DFT results

Cr<sub>3</sub>MnGa<sub>2</sub> [#99], Sn on the Ga site (Sn<sub>Ga</sub>) (next to 6 Cr, 4 Ga and 4 Mn), substitution level 1/8 / r²SCAN / DOS within ~0.4 eV of E<sub>F</sub> 0.740 states/eV per atom
cubic Ti<sub>2</sub>C, Ba on the Ti site (Ba<sub>Ti</sub>), 3.12% Ba-doped / r2SCAN+rVV10 / DOS within ~0.4 eV of E<sub>F</sub> 0.523 states/eV per atom
Sr<sub>4</sub>RuFeO<sub>8</sub> [#65] / HSE / DOS within ~0.4 eV of E<sub>F</sub> 0.005 states/eV per atom / largest on-site spin moment 4.111 Bohr magnetons
PtAu<sub>3</sub> [#47] / v2-sregTM / DOS within ~0.4 eV of E<sub>F</sub> 0.409 states/eV per atom
TiClI<sub>2</sub> [#40], neutral vacant Ti site (Va<sub>Ti</sub>), supercell of 32 atoms / r2SCAN+D3(BJ) (remark: doubtful: the average over energy may be far from the value at the Fermi level itself, and can even change the other way) / DOS within ~0.4 eV of E<sub>F</sub> 0.356 states/eV per atom / spin polarization near the Fermi level 54.90 %
Ti<sub>3</sub>Ni<sub>2</sub>AgAl<sub>15</sub> [#8] / rev-vdW-DF2 / DOS within ~0.4 eV of E<sub>F</sub> 0.517 states/eV per atom
IrRh [#166], Cu on the Ir site (Cu<sub>Ir</sub>), substitution level 1/16 / DFT-LDA / DOS within ~0.4 eV of E<sub>F</sub> 1.142 states/eV per atom
SrIrBN [#129], P on the N site (P<sub>N</sub>), substitution level 1/8 / HSE / DOS within ~0.4 eV of E<sub>F</sub> 0.365 states/eV per atom